Ba2TiSnO6 in P4/mmm / r2SCAN meta-GGA / calculated energy gap: 2.25 eV
LaInS2 in R-3m, at 1 GPa / AM05 / calculated energy gap: 1.45 eV
PdGa2F8 in C2/m / SCAN0 / calculated energy gap: 3.97 eV
Na2ZnSiS4 in Pc / HSE06 hybrid DFT / calculated energy gap: 4.38 eV
Hf5As4 in I4/m / BEEF-vdW / calculated energy gap: 0.00 eV
In4AlP4As in R3m, +2% isotropic strain within the (11-20) plane / CAM-B3LYP (remark: doubtful: the k-mesh, or the interpolation on it, may be too coarse) / calculated energy gap: 4.19 eV
Sc5Ag4Zn in P4/mmm, -4.5% axial strain in the [110] direction / HSE06 hybrid DFT / calculated energy gap: 0.00 eV
LaCdAg3Si2 in Amm2 / N12 / calculated energy gap: 0.00 eV
Y6In3O2 in I4/mmm / HSE06 hybrid DFT / calculated energy gap: 0.00 eV
C16H24Cl2N2O4 in P-1, -2% isotropic strain within the (001) plane / HSE06+D3 / calculated energy gap: 2.59 eV
Re3Al5 in Cmmm / BEEF-vdW / calculated energy gap: 0.00 eV
HfNb3N2 in P4mm / optB86b-vdW / calculated energy gap: 0.00 eV
Co2Mn3 in C2/m / PBEsol+SOC (remark: not the ground state) / calculated energy gap: 0.00 eV
Lu2NbVO8 in I-4m2 / r²SCAN0 / calculated energy gap: 6.08 eV
AuInTe2 in I-42d / DFT (PBEsol) / calculated energy gap: 0.00 eV
FeRh7 in I4/mmm / HSEsol / calculated energy gap: 0.00 eV